Compound  Space group  Theory  Formation enthalpy [eV per atom]
InAuPt  No. 74  PBEsol  -0.28
Sn2Ge7Si3  No. 156  HSE06  0.09